{"compound": "Si-terminated bare CoSi2(111) surface (outermost trilayer Si-Co-Si)", "system": "C atom (bonded to H, N and C, and to Si of the surface) of intact adsorbed pyrrole, adsorbed at a surface density of 0.91 × 10¹⁴ per cm²", "method": "RPBE ΔSCF on r²SCAN+rVV10 geometries", "remark": "its lab check passed, but had no case like this", "binding energy of the C 1s photoemission line (zero at the Fermi level, calibrated using one measured line) [eV]": 285.39}
{"compound": "hydroxylated monoclinic HfO2 (-111) facet with 2.3 terminal OH and 2.3 μ-OH groups per nm²", "system": "C atom (in C6H16HfN2; bonded to 3 H and C; C-C 1.53 Å) of the adsorbed product of the step O-H* + O-Hf(NEtMe)3* → (O)2Hf(NEtMe)2* + HNEtMe (earlier: Hf(NEtMe)4 binds at O-H and loses NEtMe as HNEtMe), adsorbed at a surface density of 0.76 × 10¹⁴ per cm²", "method": "PBEsol ΔSCF on r²SCAN+rVV10 geometries", "remark": "its lab check passed, but had no case like this; the product may have lower forms", "C 1s core-level binding energy (CLBE, from the surface's pre-adsorption vacuum level, aligned to one measured peak) [eV]": 289.49}
{"compound": "clean α-Al2O3(0001) surface", "system": "C atom (in C4H12NSi; bonded to 3 H and N; one of 2 alike) of reacted SiMe2(NMe2)2 (split into C4H12NSi (on Al and O) and C2H6N (on Al)), adsorbed at a surface density of 0.73 × 10¹⁴ per cm²", "method": "PBEsol ΔSCF on r²SCAN+rVV10 geometries", "remark": "its lab check passed, but had no case like this; other products may be lower", "C 1s core-level binding energy (CLBE, from the surface's pre-adsorption vacuum level, aligned to one measured peak) [eV]": 290.87}
{"compound": "Si(100)-p(2×2) (clean, buckled dimers)", "system": "C atom (bonded to 2 H and 2 C; 2.9 Å above the adsorbate-free surface's top heavy atom) of intact adsorbed BuSH, adsorbed at a surface density of 0.85 × 10¹⁴ per cm²", "method": "r²SCAN ΔSCF on r²SCAN+rVV10 geometries", "remark": "its lab check passed, but had no case like this", "C 1s core-level binding energy (CLBE, from the surface's pre-adsorption vacuum level, aligned to one measured peak) [eV]": 290.16}
{"compound": "CH3-terminated amorphous SiO2 (4.1 Si-CH3 nm⁻²)", "system": "C atom (bonded to 2 H, C and Al; one of 3 alike) of intact adsorbed AlEt3, adsorbed at a surface density of 0.69 × 10¹⁴ per cm²", "method": "PBEsol ΔSCF on r²SCAN+rVV10 geometries", "remark": "its lab check passed, but had no case like this; one small patch, and a learned potential made the glass; at best metastable, as a reacted form is lower", "C 1s core-level binding energy (CLBE, from the surface's pre-adsorption vacuum level, aligned to one measured peak) [eV]": 287.73}
{"compound": "clean (110) surface of molybdenum", "system": "C atom (bonded to 2 H and 2 C; one of 2 alike) of intact adsorbed BuOH, adsorbed at a surface density of 0.89 × 10¹⁴ per cm²", "method": "RPBE ΔSCF on r²SCAN+rVV10 geometries", "remark": "its lab check passed, but had no case like this", "binding energy of the C 1s photoemission line (zero at the Fermi level, calibrated using one measured line) [eV]": 285.16}
{"compound": "hydroxylated MgO(111), with 13.1 bridging OH per nm²", "system": "C atom (in C5H5Mg; bonded to H, 2 C and Mg; one of 5 alike) of the adsorbed product of the step O-H* + MgCp2 → O-Mg(C5H5)* + CpH, coverage 1.09 per nm²", "method": "r²SCAN ΔSCF on r²SCAN+rVV10 geometries", "remark": "its lab check passed, but had no case like this; the product may have lower forms", "C 1s core-level binding energy (CLBE, from the surface's pre-adsorption vacuum level, aligned to one measured peak) [eV]": 287.39}
{"compound": "bare AlN(10-10)", "system": "C atom (in CH3; bonded to 3 H, and to Al of the surface) of reacted SiMe3(NMe2) (split into C4H12NSi (on Al and N) and CH3 (on Al)), coverage 1.08 per nm²", "method": "HSE06 ΔSCF on r²SCAN+rVV10 geometries", "remark": "its lab check passed, but had no case like this; other products may be lower", "C 1s core-level binding energy (CLBE, from the surface's pre-adsorption vacuum level, aligned to one measured peak) [eV]": 288.03}
{"compound": "bare Rh(111)", "system": "C atom (in C5H5Mg; bonded to H, 2 C and Mg; one of 5 alike) of reacted MgCp2 (split into C5H5Mg (on Rh) and C5H5 (on Rh)), coverage 1.01 per nm²", "method": "PBEsol ΔSCF on r²SCAN+rVV10 geometries", "remark": "its lab check passed, but had no case like this; other products may be lower; a charge-transfer final state, so the main line may lie higher", "binding energy of the C 1s photoemission line (zero at the Fermi level, calibrated using one measured line) [eV]": 284.17}
{"compound": "bare RuAl(110)", "system": "C atom (bonded to H and 2 C, and to Ru of the surface; one of 2 alike) of intact adsorbed Pt(MeCp)Me3, coverage 1.00 per nm²", "method": "r²SCAN ΔSCF on r²SCAN+rVV10 geometries", "remark": "its lab check passed, but had no case like this; partly dissociated, with a bond stretched by over 18%; at best metastable, as a reacted form is lower", "binding energy of the C 1s photoemission line (zero at the Fermi level, calibrated using one measured line) [eV]": 283.75}
{"compound": "pristine TiN(100)", "system": "C atom (bonded to H and 2 C, and to Ti of the surface; C-C 1.48 Å, C-surface Ti 2.26 Å) of intact adsorbed pyridine, adsorbed at a surface density of 0.86 × 10¹⁴ per cm²", "method": "PBEsol ΔSCF on r²SCAN+rVV10 geometries", "remark": "its lab check passed, but had no case like this", "binding energy of the C 1s photoemission line (zero at the Fermi level, calibrated using one measured line) [eV]": 283.92}
{"compound": "bare NiSi(010), in the setting Pnma, whose b is the shortest axis", "system": "C atom (bonded to 2 O and C, and to Si of the surface) of intact adsorbed acetic acid, coverage 0.89 per nm²", "method": "r²SCAN ΔSCF on r²SCAN+rVV10 geometries", "remark": "its lab check passed, but had no case like this; the thin slab distorts; the surface is metastable, as it has a lower form; at best metastable, as a reacted form is lower", "binding energy of the C 1s photoemission line (zero at the Fermi level, calibrated using one measured line) [eV]": 286.84}